rev-vdW-DF2 run on t-barium tin tetrafluoride, ε_biax = -0.8% in the (001) plane finished: calculated band gap = 3.53 eV
DFT (PBE) run on Cu2GaAlSe4 (I-4), +3% uniaxial strain along [100], other dimensions held finished: electron effective mass = 0.07 m₀